When a neutral O interstitial in LiC6 [P6/mmm] (42-atom cell, Li-rich) is calculated with SevenNet-0 (machine-learned potential), the formation energy is 0.30 eV. We ran DFT (LDA) on a (001)-oriented surface of β-FeB (4.0 Å thick film) and found that its net magnetic moment is 0.95 μB/atom.